Calculated properties

| formula | symmetry | system | functional | strain energy per atom [meV atom⁻¹] | σ_uniaxial (tensile > 0) [GPa] |
|---|---|---|---|---|---|
| trigonal MoSi4C5 | P3m1, no. 156 | under uniaxial strain of +1.5% in the [0001] direction | MACE-MPA-0 (machine-learned potential) | 2.935 | 5.797 |
| orthorhombic tantalum pentoxide (Ta2O5) | Cmmm, no. 65 | +2.4% strain along the [010] axis, no transverse cell relaxation | DFT (PBEsol) | 8.984 | 8.721 |